DFT results

Within r2SCAN meta-GGA, LiZr$_3$TaN$_6$ (C2, no. 5) is found to have a shear modulus of elasticity of 76 GPa and an elastic modulus (E) of 202 GPa. Within r2SCAN meta-GGA, CaNiCo$_2$O$_6$ (C2/m, no. 12) is found to have a shear modulus of elasticity of 73 GPa and an elastic modulus (E) of 185 GPa. Zn3Ni13O16 (Im-3m) was studied in r2SCAN+U, where its shear modulus of elasticity equals 102 GPa and its elastic modulus (E) equals 262 GPa. Within DFT (PBEsol), KSrIrWO$_6$ (F-43m, no. 216) is found to have a shear modulus of elasticity of 90 GPa and an elastic modulus (E) of 236 GPa.